We ran r2SCAN+U on the (010) surface plane of K$_{2}$Mn(SO$_{4}$)$_{2}$·2H$_{2}$O (space group P$\bar{1}$, triclinic) (terminated by H over O) and found that its surface energy γ is 0.16 J m⁻².

We ran r2SCAN+rVV10 on the (012) surface plane of C$_{4}$H$_{8}$Li$_{2}$O$_{8}$ (space group P$\bar{1}$, triclinic) (terminated by CHO$_{2}$ over LiC$_{2}$H$_{3}$O) and found that its surface energy γ is 0.71 J m⁻².

When the (001) surface plane of beta-zinc diphosphide (terminated by P over P and ZnP) is calculated with DFT (r2SCAN), the surface energy γ is 0.82 J m⁻².

When the (10$\bar{1}$4) surface plane of SrGa$_{2}$Sb$_{2}$ (space group R$\bar{3}$m, rhombohedral) (terminated by Ga over SrSb$_{2}$) is calculated with r2SCAN+rVV10, the surface energy γ is 0.44 J m⁻².